GaIn5N6 in P2, Sn dopant on an In site (site 2 of 3), site fraction 1/10
functional: vdW-DF
calculated gap between filled and empty levels: 0.000 eV

B-Nb2O5 in C2/c, Lu substituting for Nb, 1 in 8
functional: DD-r2SCANH
calculated gap between filled and empty levels: 0.841 eV
net spin moment of the cell: 2 μB
largest spin moment on one atom: 0.780 μB